Calculated properties

compound & symmetry & case & functional & remark & result & experiment \\
\hline
RuCuAl4 & R-3m & (11-20) surface, 8.2 Å film & DFT (PBEsol) & - & computed band gap 0.00 eV & - \\
HfVSe$_{4}$ & P2/m & free-standing 2D crystal, 1 layer & DFT-LDA & doubtful: it includes the strain energy of another functional's geometry & formation energy -0.88 eV/atom & - \\
LCO & P4/mmm & (110) slab, 6.3 Å film & DFT (PBE) & - & work function 4.72 eV & LiCoO2 (R-3m): work function = 4.36 eV (p-type) \\
beta-NaFeO2-type zinc germanium nitride & - & (100) slab, 11.0 Å film & DFT (PBE) & - & mean distance to the nearest neighbour 1.877 Å; distance between the film's outermost nuclei 9.484 Å; shortest distance between two atoms 1.783 Å & - \\
Mo$_{2}$S$_{3}$Te & P3m1 & neutral S on the Mo site (next to 3 S and 3 Te), 24-atom cell & vdW-DF & - & computed gap between filled and empty levels 0.000 eV & - \\
platinum silicide & - & (100) thin film, about 11 Å thick, with Al for the outermost Si & DFT (PBEsol) & - & work function 4.35 eV & - \\
Si$_{3}$As$_{3}$N & P6$_{3}$/m & (0001) slab, 7.7 Å film & PET-MAD-S 1.6 (machine-learned potential) & - & surface energy 0.41 J/m2 & - \\
RuCoGeSi & P2$_{1}$ & (100) slab, 4.6 Å film & DFT (PBE) & - & density of states within about 0.2 eV of the Fermi level 0.731 states/eV per atom; spin polarisation near the Fermi level -27.03 %; largest spin moment on one atom 0.432 μB & - \\